Computed values

| Crystal | Symmetry | Case | Theory | Remark | Result |
|---|---|---|---|---|---|
| hydrogen-terminated silicon (110) surface (one H per topmost atom) after replacing 9.6 hydrogen atoms per square nanometer with fluorine | - | recoil ejection of SiF from the surface, SiF group with 3 Si–Si bonds to the solid and its Si at 1.34 Å below the outermost atom, launched as a whole along the outward normal, 1.25 nm² surface cell, T = 0 K | r2SCAN molecular dynamics | this method missed its lab check on differences between elements' cohesive energies; the threshold for a recoil of one of its atoms alone could be quite different | threshold recoil energy 8.48 eV; ratio of the threshold recoil energy to the frozen-atom removal energy 1.34 |
| additional rhenium atom in the amorphous W$_{2}$C matrix | - | seeded in the largest open-volume sites and relaxed, site-averaged | RPBE on r2SCAN geometries | the same calculation in r2SCAN missed its lab check; a learned potential made the glass; an estimate, as the glass settled further at some sites; the glass settled further at some sites; other atoms move most in some hops; single hops understate the barrier to diffusion | solution energy at the easiest hop's saddle (against bulk Re) 2.78 eV |
| Ru(10$\bar{1}$0) whose terrace holds 1.1 F atoms per nm² | - | etch step *RuO2F + *F → RuO2F2(g) (the Ru is an adatom, and takes F from the terrace), lateral cell area of 0.92 nm² | RPBE//r2SCAN+rVV10 | not checked against measurements; a higher saddle may lie on the way; its electronic state is in doubt; r2SCAN+rVV10's magnetism here may be an artefact; the initial surface has a lower form | activation barrier 1.51 eV; overall barrier (largest rise from any state to a later one, desorption included) 5.09 eV |
| orthorhombic Hf0.5Zr0.5O2 between W(001) electrodes | - | interstitial H (1.5 Å into the orthorhombic Hf0.5Zr0.5O2 from the electrode's outer plane that the polarization points away from; nearest its centre are H at 0.0 Å, W at 1.8 Å and Zr at 2.1 Å) in a stack | PBEsol on r2SCAN geometries | atoms' shifts narrowly missed their lab check; one small model of the interface | initial-state W 4f binding-energy shift caused by the defect (one atom 1.8 Å from the defect's centre) 0.01 eV; initial-state Zr 3d binding-energy shift caused by the defect (one atom 2.1 Å from the defect's centre) 0.16 eV; initial-state Zr 3d binding-energy shift caused by the defect (one atom 2.3 Å from the defect's centre) 0.12 eV; initial-state O 1s binding-energy shift caused by the defect (one atom 2.4 Å from the defect's centre) -0.02 eV; initial-state O 1s binding-energy shift caused by the defect (one atom 2.5 Å from the defect's centre) -0.05 eV; initial-state O 1s binding-energy shift caused by the defect (one atom 2.8 Å from the defect's centre) -0.02 eV |
| Ge–Ge bond scission by OH⁻ in water for the germanium model cluster Ge(GeH$_{3}$)$_{2}$F–GeH$_{3}$ | - | 3 additional explicit H₂O, etchant at 1 mol L⁻¹, associative reaction path | r2SCAN-D4/SMD//B3LYP-D4 | this method missed its lab check; ωB97M-V's barriers for Ge and SiGe are far above those from measured etch rates | Gibbs energy barrier at 25 °C (largest rise from the reactants or any minimum reached first) 76.1 kJ/mol; log10 of the Eyring rate per bond in s⁻¹ (25 °C, 1 mol/L of etchant) -0.5 |
| gallium antimonide | - | hydrogen at an interstitial site (H$_\text{i}$), charge state +1 | r²SCAN | rough, as an atom is too loosely held to be harmonic | stretching force constant between H and Sb (the nearest Sb) 8.1 eV/Å²; stretching force constant between H and Ga (the nearest Ga) 1.7 eV/Å²; stretching force constant between H and Sb (the 2nd to 4th nearest Sb) 0.4 eV/Å²; stretching force constant between H and Ga (the 2nd to 4th nearest Ga) 0.2 eV/Å² |
| CH$_{3}$CH$_{2}$OH* → CH$_{3}$CHOH* + H* on Mo(110) already carrying 8.9 × 10¹⁴ Cl adatoms/cm² | - | simulation cell of 1.12 nm² in the surface plane | r2SCAN+rVV10//rev-vdW-DF2 | not checked against measurements; the layer rearranges into a higher form than its reference, and a lower one may exist; an adsorbed state may be short-lived | reaction energy (each species adsorbed separately) 1.17 eV |
| AlN:Te (P63mc, [Te] = 3.0×10²¹ cm⁻³, 6.25% of N sites) | - | neutral dopants in a periodic supercell, undoped r2SCAN lattice parameters, without SOC | TASK on r2SCAN geometries | not checked against measurements; the structure may be peculiar to so small a cell; the conduction band edge is ill-defined | shift on doping of the lowest level into which the conduction band edge splits (minority spin) -1.173 eV; spectral weight of the lowest level into which the conduction band edge splits (minority spin) 32 %; shift on doping of the second-lowest level into which the conduction band edge splits (minority spin) 0.583 eV; spectral weight of the second-lowest level into which the conduction band edge splits (minority spin) 48 % |
| bare bixbyite In2O3(111) | - | ligand transfer O* + POCl3 → O-POCl2* + Cl*, which hands Cl to a top In atom (originally bonded to 5 O), 1.78 nm² cell | HSE06-D3(BJ)//r2SCAN+rVV10 | not checked against measurements | adsorption energy before reaction (negative if bound) -1.28 eV |
| 2H-molybdenum ditelluride | P6$_{3}$/mmc, #194 | platinum at an interstitial site (Pt$_\text{i}$) | r2SCAN+rVV10 | - | distance from the Pt atom to its nearest neighbour, Te (charge 0) 2.50 Å |
| amorphous In-Ga-Zn oxide (In:Ga:Zn = 1:4:1) | - | O atom (neighbours Ga at 1.80 Å (which has 3 O), Ga at 1.95 Å (5 O), Zn at 1.95 Å (4 O); 2.7 Å from the defect) at an O vacancy (charge +2; the missing O was bonded to 1 In, 1 Ga and 1 Zn; nearest metals Ga at 2.4 Å, Zn at 2.6 Å, In at 2.6 Å, Ga at 2.8 Å and Ga at 2.9 Å) | r2SCAN ΔSCF | not checked against measurements; a learned potential made the glass; without the cell's charged background, about 0.2 eV higher per unit of positive charge | core-level O 1s binding-energy shift (relative to its element's mean in the defect-free film) 0.82 eV |
| trigonal diniobium nitride | P$\bar{3}$1m, #162 | gallium diffusion by exchange with a vacancy, substitutional on the Nb site, paired with V_Nb | r²SCAN | not checked against measurements | solute-vacancy binding energy (positive if they attract) 0.47 eV |
| rutile tin dioxide | - | palladium substituting for tin (PdSn), spin-polarized, total moment 1 μB at charge state +1 and 0 μB at charge state 0 | DD-r2SCAN | such values missed their lab check | relaxation energy (charge +1, from the geometry of charge 0) 0.94 eV; Huang Rhys factor (charge +1, from the geometry of charge 0) 27; effective phonon energy (charge +1, along the +1/0 configuration coordinate) 28 meV; relaxation energy (charge 0, from the geometry of charge +1) 1.10 eV; Huang Rhys factor (charge 0, from the geometry of charge +1) 28; effective phonon energy (charge 0, along the +1/0 configuration coordinate) 33 meV |
| a shorted capacitor of tetragonal (P4mm) BaTiO3 (001) between Fe(001) electrodes | - | 16 cation planes thick, ending in TiO2 below and BaO above, bcc Fe strained to fit the film, abrupt single-domain model, polarized away from the top interface, reached by spontaneous reversal from the opposite polarity, at the interface that the polarization points away from | r2SCAN+rVV10 | not checked against measurements | distance from the film's outermost cations to the electrode's first plane 2.51 Å; buckling of the electrode's first plane 0.55 Å; Bader charge of the nearer half of the electrode 1.30 e/nm²; mean magnetic moment in the electrode's first plane 3.00 μB; mean Bader charge of the film's outermost O -1.33 e; greatest height of the film's O beyond its outermost cations 0.31 Å |
| transition state for gas-phase ligand exchange between Ga(C$_{2}$H$_{5}$)$_{3}$ and GeH$_{4}$ to give GaH(C$_{2}$H$_{5}$)$_{2}$ and GeH$_{3}$CH$_{2}$CH$_{3}$ | - | on the S = 0 spin surface | ωB97X-D3(BJ) | - | magnitude of the imaginary frequency 355 cm-1; Ga-Ge distance (additional bond between the two reactants) 2.68 Å; Ga-Ge Mayer bond order (additional bond between the two reactants) 0.32; total Hirshfeld charge on the first reactant's atoms 0.01 e |
| HfSiO4 | I41/amd | Co on Hf's site, charge 0, spin 5/2, about Cs symmetry, nucleus: O with 1 Si at 1.63 Å, 1 Co at 2.08 Å and 1 Hf at 2.25 Å, 2.08 Å from the atom with the most spin, mean of 2 alike | DD-PBE0 on HSE06 geometries | - | isotropic ¹⁷O hyperfine coupling a -16.7 MHz; axial ¹⁷O hyperfine coupling b (A∥ = a + 2b) -2.56 MHz; quadrupole coupling eQVzz/h of ¹⁷O -4.00 MHz; net spin on the atom (in its Voronoi cell) 0.100 electrons |